With r2SCAN+rVV10, we obtain for TlHg₂PdBr₈ in P1̄, no. 2 a m*_DOS,h of 4.6 m0, a VB effective density of states at room temperature of 2.5e+20 per cm³ and an energy offset ΔE to the next same-spin valence band of 0.15 eV.
With r2SCAN + SOC, we obtain for AgBiMo₂O₈ in I4̄, no. 82 a spin-splitting energy ΔE (VB) of 92 meV and a CB spin splitting of 240 meV.
With DFT (r2SCAN), we obtain for Ba₄PbZr₃O₁₂ in Im3̄m, no. 229 a m*_DOS (electrons) of 0.39 m0, an effective density of states in the conduction band at room temperature of 6.1e+18 per cm³, a gap to the next-higher conduction band of 1.51 eV, a hole effective mass of 2.1 m0, a m*_DOS,h of 6.7 m0 and a VB effective density of states at room temperature of 4.4e+20 per cm³.
Calculations on CsSnF₅ in P4/mmm, no. 123 with DFT (r2SCAN) yield a nearest-neighbour Sn–F distance of 1.94 Å and a nearest-neighbour Cs–F distance of 3.08 Å.
Calculations on Ti₃TaRh₄ in Pmma, no. 51 with DFT (r2SCAN) yield a volume-specific absorption cross-section σ_abs/V of a small sphere in H₂O (400–700 nm) of 12 μm²/μm³ and a volume-specific absorption cross-section σ_abs/V of a small sphere in H₂O (700–1350 nm) of 4.9 μm²/μm³.
Calculations on BaAg₂HfF₈ in P2/m, no. 10 with DFT (r2SCAN) yield an electronic band gap at the r2SCAN level without SOC of 2.84 eV.
With DFT (r2SCAN), we obtain for CeRhAsN in P4/nmm, no. 129 a real relative permittivity (n² − k²) at 633 nm of 8.1 and an imaginary part of the dielectric constant at a wavelength of 633 nm of 18.
Calculations on CuC10O2N2H8S2 in P-1 with r2SCAN+rVV10 yield an electron effective mass of 11.00 m0.
With hybrid DFT (HSE06), we obtain for PuCI in C2/m a theoretical energy band gap of 0.00 eV.
Calculations on RbTi₂Cl₇ in P2₁/m, no. 11 with r2SCAN+U+rVV10 shifted to the HSE06 gap yield a refractive index extrapolated to infinite wavelength of 1.86, an ε_∞ of 3.45, an index of refraction n for 589 nm light of 1.91, a long-wavelength Δn of 0.103, a Δn at 589 nm of 0.137 and an Abbe number V_d of 16.
With DFT (r2SCAN), we obtain for orthorhombic MnNiGe in Pnma, no. 62 a Ni NQCC (absolute value) of 3.01 MHz, a highest zero-field quadrupole resonance frequency of the Ni nuclei of 1.69 MHz, a principal EFG component V_zz at the Ge site of 2.16 ×10²¹ V/m², a η of the EFG at Ge of 0.25, a Ge NQCC (absolute value) of 10.2 MHz and a highest zero-field quadrupole resonance frequency of the Ge nuclei of 1.69 MHz.
With hybrid DFT (HSE06), we obtain for K₂BaS₁₂O₁₂ in P2/c, no. 13 a theoretical energy band gap of 3.95 eV.